Calculated properties

intermediate of the gas-phase abstraction WO2Cl2 + GeH3 → WO2Cl + GeH3Cl, doublet, with both the old and the new bonds, off the path by ωB97X-D3(BJ) → S_rel (298 K, 1 bar, separated reactants as zero) -139.2 J/(mol K), total Hirshfeld charge of the reactant 1 fragment -0.29 e, N_α − N_β on the first reactant fragment 0.96
gas-phase dissociative ionization e⁻ + AlCl2(NHtBu) → AlCl2⁺ + NHtBu + 2 e⁻ by CCSD(T)//ωB97X-D3(BJ) (remark: not checked against measurements) → thermochemical threshold E_th(0 K) 12.18 eV
wurtzite aluminum nitride (space group P6_3mc, #186), Mg_{Al}-Zn_{Al} pair, charge +1, spin 3/2, about C1 symmetry, nucleus: Al with 4 N at 1.87 to 1.91 Å, 1.91 Å from the atom with the most spin, mean of 2 alike by HSE06 hybrid DFT (remark: the ground state is unsure) → quadrupole coupling constant C_Q(²⁷Al) 5.48 MHz, electric field gradient asymmetry parameter 0.49, integrated spin magnetization in the atom's Voronoi volume -0.004 electrons, s-orbital spin population in the atom's PAW sphere -0.003 electrons, l = 1 component of the spin population in the atom's PAW sphere -0.005 electrons, d-orbital spin population in the atom's PAW sphere 0.004 electrons
amorphous In-Ga-Zn oxide (In:Ga:Zn = 10:1:1), O atom (bonded to 3 In and 1 Zn; 2.68 Å from the defect) at interstitial H (charge -1; as H on metal; nearest metals In at 1.9 Å, In at 2.2 Å, Ga at 2.9 Å, Zn at 2.9 Å and In at 3.1 Å) by r2SCAN meta-GGA (remark: such values missed their lab check; a learned potential made the glass; usually not the lowest form at this charge) → ¹⁷O quadrupole coupling C_Q (eQV_zz/h) 3.62 MHz, quadrupolar asymmetry parameter η_Q 0.27
amorphous oxide of Ga and Zn in the atomic ratio 2:1, O atom (neighbours Ga at 1.83 Å (which has 4 O), Ga at 1.86 Å (3 O), Zn at 2.09 Å (5 O); 3.73 Å from the defect) at an O vacancy holding one H (charge 0; as H on metal; the missing O was bonded to 2 Ga and 1 Zn; nearest metals Ga at 1.8 Å, Ga at 2.0 Å, Zn at 2.4 Å, Ga at 3.6 Å and Ga at 3.6 Å) by LAK on r2SCAN geometries (remark: a learned potential made the glass; it may ionize in a larger cell; this form is never the stable one in HSE06) → s-orbital spin population in the atom's PAW sphere 0.009 electrons, p contribution to the atom's net spin in its projector augmented-wave (PAW) sphere 0.060 electrons
3C-SiC (space group F-43m), B on Si's site next to C on Si's site, 3C polytype, charge +1, Cs symmetry, atom: the defect's B, with 3 C as neighbours by r2SCAN meta-GGA (remark: the structure may be metastable in r2SCAN) → highest single-atom vibrational wavenumber with all other atoms frozen 753 cm-1, Einstein wavenumber along the intermediate principal axis (all other atoms fixed) 747 cm-1, lowest vibrational wavenumber from the single-atom partial Hessian (all other atoms frozen) 598 cm-1
V at the hcp Ru Σ7 (21-30)[0001] symmetric tilt GB, replacing Ru at the most compressed boundary site, coverage of one solute atom per 0.61 nm² by r2SCAN meta-GGA (remark: this method missed its lab check) → segregation energy ΔE_seg from a bulk Ru substitutional site (negative if bound) -0.48 eV
fluorinated ZnO(10-10) (wurtzite) with F at 11.9 per nm², surface Zn atom (bonded to O and 2 F, and to O of the adsorbate; 0.9 Å below the adsorbate-free surface's top heavy atom) beside intact adsorbed MeOH, areal coverage of 0.75 per square nanometer by HSE06 ΔSCF on r2SCAN+rVV10 geometries (remark: its lab check passed, but had no case like this; the surface is metastable, as it has a lower form) → ΔBE(Zn 2p3/2) vs. the substrate peak -0.04 eV